First-principles data

compound	symmetry	system	method	remark	result
non-crystalline In–Ga–Zn oxide with [In]:[Ga]:[Zn] = 3:1:1	-	In atom (bonded to 5 O and 1 H; to 6 O without the defect; 2.03 Å from the defect) at interstitial H (charge -1; as H on metal; nearest metals In at 2.0 Å, In at 2.0 Å, In at 2.8 Å, In at 2.9 Å and In at 3.0 Å)	DFT-r2SCAN	not checked against measurements; a learned potential made the glass; usually not the lowest form at this charge; includes a lasting rearrangement of the glass; without the cell's charged background, about 0.2 eV higher per unit of positive charge; with the core hole its sign may differ	initial-state In 1s binding-energy shift (relative to its element's mean in the defect-free film) -0.06 eV; initial-state In 1s binding-energy shift (relative to the same atom without the defect) 0.08 eV
CH3N(a) → CH3(a) + N(a) on the Ni(111) facet	-	-	RPBE//rev-vdW-DF2	-	activation barrier from the adsorbed reactant 1.72 eV
gas-phase dissociative ionization e⁻ + Mo(EtCp)H2 → MoH2 + EtCp⁺ + 2 e⁻	-	-	ωB97M-V//ωB97X-D3(BJ)	not checked against measurements; a ground state's spin is unsure	thermochemical threshold energy at 0 K 11.42 eV
bare Mo(110)	-	surface Mo atom (bonded to 10 Mo, and to O and C of the adsorbate; 0.1 Å above the adsorbate-free surface's top heavy atom) beside the adsorbed product of the step Cu(acac)2 → Cu(acac)* + acac*, coverage 0.89 per nm²	r²SCAN ΔSCF on r²SCAN+rVV10 geometries	its lab check passed, but had no case like this; the product may have lower forms	core-level Mo 3d5/2 binding energy (from the Fermi level, calibrated to one measured line) 227.90 eV; core-level Mo 3d5/2 binding-energy shift (relative to the substrate's own line) 0.00 eV; initial-state part of the Mo 3d5/2 shift (relative to the substrate's own line) 0.11 eV; final-state (screening) part of the Mo 3d5/2 shift (relative to the substrate's own line) -0.11 eV
Ir(111)-(2×2)-O (θ = 1/4, fcc sites)	-	F atom (bonded to Mo; one of 4 alike) of intact adsorbed MoF6, surface coverage 0.98 nm⁻²	RPBE ΔSCF on r²SCAN+rVV10 geometries	not checked against measurements; partly dissociated, with a bond stretched by over 18%; a bond of the surface opens	core-level F 1s binding-energy shift (relative to F bonded to Mo in gaseous MoF6, after adding the adsorbate-free surface's work function) -4.43 eV
an O vacancy in amorphous InGaZnO4	-	168-atom sample no. 6, Fermi level at the conduction band minimum, against ½O2	DFT-r2SCAN	a learned potential made the glass; not checked against measurements	formation energy at the most stable site (charge +2) 2.05 eV; formation energy at the most stable site (charge 0) 2.95 eV
diamond (carbon)	-	V_{C} defect, -1 charge state, S = 3/2, nearly tetrahedral (Td) symmetry	r²SCAN on HSE06 geometries	such values missed their lab check; not corrected for spin contamination; values under 150 MHz may be the supercell's	zero-field splitting D (spin-spin part only) 0.00 MHz; size of the zero-field splitting E (spin-spin part only) 0.00 MHz
silicon (amorphous, hydrogenated, 10 at.% H, cell formula H12Si108)	-	one Ar atom, deepest energy well in a single cell, centered 2.48 Å from the closest atom of the undisturbed matrix, with a closest contact of 2.63 Å between Ar and H	PBE0-D3(BJ) on r²SCAN+rVV10 geometries	not checked against measurements; a learned potential made the glass	solution energy (from the free gas, negative if bound) -0.14 eV
(O2)_i in amorphous In–Ga–Zn–O (In:Ga:Zn = 2:1:1)	-	electron chemical potential at the CBM, O2 gas reservoir	HISS	a learned potential made the glass; not checked against measurements, and a related check on crystals missed; without dispersion	standard deviation over sites beside voids of the formation energy (charge 0) 0.54 eV; standard deviation over sites beside voids of the formation energy (charge -1) 0.31 eV; standard deviation over sites beside voids of the formation energy (charge -2) 0.39 eV
SiO2 on the polar faces of 4H-SiC (model 2)	-	C atom (bonded to 1 C at 1.69 Å and 4 Si at 1.78 to 1.88 Å; 1.7 Å from the defect's centre; 1.7 Å into the 4H-SiC from the interface at the Si face (0001) of 4H-SiC) at a C dangling bond (backed by three Si, a C adatom over a second-layer C) (charge +1; at the interface at the Si face (0001) of 4H-SiC) in a stack	DFT-HSE06	one small model of the interface	intrinsic-atomic-orbital (IAO) charge of C (ground state) -0.97 e
gas-phase dissociative ionization e⁻ + RhCp(CO)2 → RhCp(CO)⁺ + CO + 2 e⁻	-	-	B2GP-PLYP-D3(BJ)//ωB97X-D3(BJ)	not checked against measurements	thermochemical threshold energy at 0 K 9.42 eV
MnP-type nickel monosilicide	Pnma, no. 62	-	RPBE	not checked against measurements	electron-phonon coupling constant λ 0.233; transport electron-phonon coupling constant λ_tr (along a) 0.287; transport electron-phonon coupling constant λ_tr (along b) 0.295; transport electron-phonon coupling constant λ_tr (along c) 0.227; logarithmic average phonon energy ω_log 22.0 meV
bare (0001)-oriented cobalt surface	-	F atom (bonded to Mo; F-Mo 1.86 Å) of intact adsorbed MoF6, surface coverage 1.19 nm⁻²	PBEsol ΔSCF on r²SCAN+rVV10 geometries	its lab check passed, but had no case like this; at best metastable, as a reacted form is lower; a charge-transfer final state, so the main line may lie higher	core-level F 1s binding energy (from the Fermi level, calibrated to one measured line) 683.51 eV
ferroelectric lithium niobate	-	Ga_{Li} defect	DD-RSH-CAM	-	zero phonon line (hole capture at charge +1) 5.17 eV; relaxation energy (hole capture at charge +1) 0.85 eV; mean phonon energy (hole capture at charge +1) 94 meV; lower bound on the Huang Rhys factor (hole capture at charge +1) 9.1; classical barrier to nonradiative capture (hole capture at charge +1) 5.48 eV; emission peak if radiative (hole capture at charge +1) 4.32 eV
reaction Ru(cod)(CO)3(g) + 19 N2O(g) → Ru(s) + 11 CO2(g) + 6 H2(g) + 19 N2(g)	-	cod: 1,5-cyclooctadiene	ωB97M-V with measured sublimation enthalpies	this method missed its lab check	reaction enthalpy at 298 K -58.03 eV
AlN (wurtzite), In content 33.3% of cation sites	-	σ = 0, monodomain, single SQS configuration, Al32In16N48	r²SCAN+rVV10	not checked against measurements	piezoelectric constant e33 1.31 C/m²; piezoelectric constant e31 -0.60 C/m²; piezoelectric constant e15 -0.39 C/m²; piezoelectric constant e31,f of a clamped film -1.01 C/m²